Calculated properties

Within mTASK, the (010) surface of LaBiO2Se in P21/m (8.1 Å film) is found to have an ionization potential of 4.13 eV.

Within HSEsol, ordered Cd₀.₇₅Hg₀.₂₅S(110) in Pmn2₁ (10.8 Å slab) is found to have an ionization potential of 6.51 eV.

Within r2SCAN+rVV10, a freestanding sheet of titanium(II) chloride in R3m (1 layer thick) is found to have an ionization potential of 4.38 eV.

Ba₂Bi₂S₅(110) in C2/m (9.7 Å slab) was studied in LDA, where its ionization potential equals 4.04 eV.

Within PBEsol, Hg₃S₂Se(112̄0) in P3m1 (6.3 Å slab) is found to have an ionization potential of 5.44 eV.

The (10-10) surface of Ag2Cr2TiSe6 in P-31m (10.8 Å film) was studied in HSE06, where its ionization potential equals 5.57 eV.

Within PBEsol, the N_O defect (1-fold site) in a sheet of zirconium tungstate (substituted fraction x = 1/24) is found to have an ionization potential of 7.81 eV.

RbMgBi(100) in P4/nmm (4.9 Å slab) was studied in PBEsol, where its ionization potential equals 2.90 eV.

Within r2SCAN, Sc₂Ga₃AlN₆(100) in C2/m (4.5 Å slab) is found to have an ionization potential of 3.23 eV.

zinc tungsten oxide(010) in P2₁/c (4.7 Å slab) was studied in PBEsol, where its ionization potential equals 7.22 eV.

zinc germanium dinitride(112̄0) in R3m (8.0 Å slab) was studied in HSE06, where its ionization potential equals 6.11 eV.

A freestanding sheet of VSCl in C2/m (1 layer thick) was studied in optPBE-vdW, where its ionization potential equals 5.52 eV.

Within WC, InAlPAs(010) in Cm (10.2 Å slab) is found to have an ionization potential of 5.20 eV.

Pb₂CdSTe₂(112̄0) in P3̄m1 (4.3 Å slab) was studied in r2SCAN, where its ionization potential equals 5.16 eV.

The (11-20) surface of Ga3AlAs3Sb in R3m (4.1 Å film) was studied in HSE06, where its ionization potential equals 5.65 eV.

A (100)-oriented film of Al₂BP₃ (roughly 7 angstroms thick, using the ordered phase's crystallographic axes, outermost phosphorus atoms replaced by arsenic) was studied in HSE06, where its ionization potential equals 5.83 eV.

A freestanding sheet of ordered InTe₀.₅S₀.₅ was studied in sX-LDA (remark: doubtful), where its ionization potential equals 6.19 eV.

VNbO₄(110) in C2/m (3.7 Å slab) was studied in r2SCAN, where its ionization potential equals 5.23 eV.

The (0001) surface of MgNiO3 in R-3 (18.0 Å film) was studied in HISS (remark: doubtful: the cell may not be fully relaxed), where its ionization potential equals 9.27 eV.

The (101) surface of Ruddlesden-Popper Sr3Fe2O6 in I4/mmm (3.7 Å film) was studied in PBEsol (remark: not the ground state), where its ionization potential equals 3.94 eV.

Within r2SCAN, GaAl₂BN₄(100) in I4̄ (8.5 Å slab) (remark: doubtful: a missing or small moment may come from starting with too little spin, or none) is found to have an ionization potential of 5.95 eV.

Within LDA, a freestanding sheet of ordered W₀.₄Mo₀.₆Se₂ in Cm (1 layer thick) is found to have an ionization potential of 5.51 eV.

Within LDA, a (100) film of BeZn2Te3 (about 8 Å thick ({110} on the underlying cubic axes)) is found to have an ionization potential of 5.43 eV.

Tl₂Cu₂SnSe₄(110) in Fmm2 (12.0 Å slab) was studied in HSE06, where its ionization potential equals 5.79 eV.